compound; space group; system; functional; remark; result
bare W(100) following fluorine adsorption, 15.0 × 10¹⁴ cm⁻² F added; -; reaction F(g) → F(surface), 0.80 nm² slab cell; r²SCAN+rVV10; "this method missed its lab check; r2SCAN+rVV10's magnetism here may be an artefact"; mean reaction energy (from zero up to this coverage) -5.35 eV
non-crystalline In–Ga–Zn oxide with [In]:[Ga]:[Zn] = 4:2:3; -; "O atom (bonded to 1 In, 1 Ga and 1 Zn; 3.02 Å from the defect) at interstitial H (charge -1; as H on metal; nearest metals Zn at 1.6 Å, In at 2.0 Å, Zn at 2.7 Å, Zn at 2.8 Å and Zn at 3.1 Å)"; HSE06 on r²SCAN geometries; "such values missed their lab check; a learned potential made the glass; usually not the lowest form at this charge; includes a lasting rearrangement of the glass"; quadrupole coupling C_Q of ¹⁷O 5.41 MHz
TiSi2O6 (amorphous); -; one triplet O2 molecule, at one cell's bottleneck, in a ring of 3 Ti, 4 Si and 7 O atoms, centred 2.33 Å from the nearest atom of the undisturbed glass, closest contact O to O 2.46 Å; PBE0-D3(BJ) on r²SCAN+rVV10 geometries; "not checked against measurements; a learned potential made the glass; the search can miss sites where the gas takes an electron or reacts"; "barrier to permeation (highest point of the easiest path through the glass, relative to the free gas) 0.94 eV; barrier to diffusion (highest point of the easiest path through the glass, relative to the lowest site) 0.98 eV"
trimolybdenum silicide; Pm-3n; migration of the Br interstitial; PBEsol + harmonic transition-state theory on rescaled r²SCAN geometries and vibrations; "not checked against measurements; the small cell strains the interstitial, raising its energy; the small cell strains the saddle, raising its energy; most of the impurity would be trapped at vacancies, so a measured diffusivity would be lower"; "log10 of the diffusivity in m²/s (100 °C) -8.3; log10 of the diffusivity in m²/s (400 °C) -7.7; log10 of the diffusivity in m²/s (800 °C) -7.4; activation energy of diffusion (Arrhenius slope at 400 °C) 0.09 eV; log10 of the diffusion prefactor D0 in m²/s (400 °C) -7.0"
dissociation of adsorbed AlH2(CH3) into adsorbed AlH2 and CH3 on the Al-terminated (110) surface of D0₂₃ ZrAl3; -; -; rev-vdW-DF2; this method puts whole depositions too far uphill; reaction energy (each species adsorbed separately) 0.55 eV
non-crystalline In–Ga–Zn oxide with [In]:[Ga]:[Zn] = 5:1:6; -; "O atom (bonded to 1 In, 1 Ga and 2 Zn; 2.30 Å from the defect) at interstitial H (charge -1; as a hydroxyl; nearest metals Zn at 2.4 Å, Zn at 2.4 Å, Zn at 2.4 Å, Ga at 2.6 Å and In at 2.7 Å)"; LAK on r²SCAN geometries; "such values missed their lab check; a learned potential made the glass; it may ionize in a larger cell; metals trap two of the electrons, and in HSE06 such forms are almost never as stable as charge +1; includes a lasting rearrangement of the glass"; quadrupole coupling C_Q of ¹⁷O -1.94 MHz
AlN(0001) with 0.75 ML OH and 0.25 ML H2O together capping every top Al atom; -; "surface O atom (bonded to H and Al, and to Hf of the adsorbate; donating an H bond to O; 0.1 Å above the adsorbate-free surface's top heavy atom) beside reacted Hf(NMe2)4 (turned into C8H26HfN4 (with H2 from the slab, on O)), at a coverage of 1.00/nm²"; r²SCAN+rVV10; "the slab has an unscreened polarization field; the surface is metastable, as it has a lower form; other products may be lower"; "bond length O-H 1.01 Å; bond length O-Al 1.86 Å; bond length O-Hf (to the adsorbate) 2.22 Å; hydrogen-bond length from H to its acceptor (donated to O) 1.66 Å"
freestanding (100)-oriented HfO2 thin film 6 cation layers thick, cut from the ferroelectric orthorhombic Pca2_1 phase; -; polarization axis c, 1×2 in-plane supercell, no surface passivation, 2 Hf replaced by Lu plus 1 O vacancy per 51 Å², substitution in the cation layer nearest the surface; PBEsol on r²SCAN+rVV10 geometries; "not checked against measurements; the doped film is only metastable"; "solution energy (taking up bixbyite Lu2O3 and giving off monoclinic HfO2) 0.149 eV per Lu; change on doping in the vacuum-level step (face near the dopants minus far face) -0.69 eV"
scission of the germanium–oxygen bond in Ge(OH)3-OSiH3 (a molecular model for the oxide of SiGe) by H3PO4 in water; -; explicit solvation by 6 further H2O, 1 mol dm⁻³ etchant, associative mechanism as an alternative to the lowest route found; r²SCAN-D4/SMD//B3LYP-D4; this method missed its lab check; Gibbs energy barrier at 25 °C (largest rise from the reactants or any minimum reached first) 40.1 kJ/mol
hydroxylated α-Al2O3 (0001) with a bridging OH density of 15.3 nm⁻²; -; "reaction O-SiH(NMe2)2* + H2O → O-SiH(NMe2)(OH)* + HNMe2 (co-reactant's ligand exchange; following O-H* + SiH(NMe2)3 → O-SiH(NMe2)2* + HNMe2; the grafted Si is bonded to one O of the surface), A_cell = 1.37 nm²"; transition-state theory on RPBE//r²SCAN+rVV10; "r2SCAN+rVV10 missed its lab check on barriers; a higher saddle may lie on the way"; "log10 of the rate of crossing the barrier in s⁻¹ (from the gas at 1 Torr, per free site, 100 °C) -20.4; log10 of the rate of crossing the barrier in s⁻¹ (from the gas at 1 Torr, per free site, 200 °C) -15.7; log10 of the rate of crossing the barrier in s⁻¹ (from the gas at 1 Torr, per free site, 300 °C) -12.6; log10 of the rate of crossing the barrier in s⁻¹ (from the gas at 1 Torr, per free site, 400 °C) -10.4; log10 of the rate constant of crossing the barrier in s⁻¹ (from the adsorbed state, 100 °C) -12.9; log10 of the rate constant of crossing the barrier in s⁻¹ (from the adsorbed state, 200 °C) -7.6"
molybdenum; Im-3m; Ta_Mo + N_i defect complex, 108-site supercell, pair separation 2.19 Å, 4 common host neighbors, N coordinated by 5 Mo; PBEsol on rescaled r²SCAN geometries; not checked against measurements; binding energy (positive if they attract) 0.237 eV
(101) facet of SiO2 (α-cristobalite) terminated by NH2 at an areal density of 4.9 nm⁻²; -; band of the symmetric N-H stretch of weakly hydrogen-bonded NH2 bonded to Hf and Si (one mode per cell) at the reacting site after the step N-H* + HfCl4 → N-HfCl3* + HCl, 1.6 nm² per periodic cell; HSE06-D3(BJ); "not checked against measurements; one of several forms of this termination; the product may have lower forms"; infrared intensity (per cell, field normal to the surface) 2.0 km/mol